DFT results

monoclinic NaLiB2O4 (No. 5) was studied in LAK (remark: doubtful: it includes the strain energy of another functional's geometry), where its total energy with respect to the I-4 configuration with 100% unlike-atom pairs equals -1.075 meV atom⁻¹.